AlN in P63mc, Ge migration by the interstitial mechanism, wurtzite, charge 0 by DFT-HSE06 => migration barrier (within the (0 0 1) plane) 1.13 eV
anatase TiO2, vacancy-assisted diffusion of substitutional Zr on Ti sites, -4 charge state by RPA+ on r2SCAN's orbitals (remark: The r2SCAN search in 96 sites also met a path whose top is at only about 2.0 eV; this method missed its lab check) => migration barrier (in all three dimensions) 2.46 eV